{"compound": "BN", "space_group": "No. 216", "system": "chromium-for-boron substitution (Cr_B), charge -1, spin 2, about Cs symmetry, nucleus: B with 4 N at 1.49 to 1.59 Å, 2.6 Å from the atom with the most spin, mean of 4 alike", "method": "HSE06", "remark": "in a test radical the isotropic part was over 25% off the all-electron value", "smallest-magnitude ¹¹B A-tensor principal component [MHz]": 1.29, "boron-11 HFC principal value (second largest in magnitude) [MHz]": 1.68, "boron-11 HFC principal value (largest in magnitude) [MHz]": 5.19, "core-polarization contribution to the ¹¹B isotropic hyperfine coupling constant [MHz]": -0.09}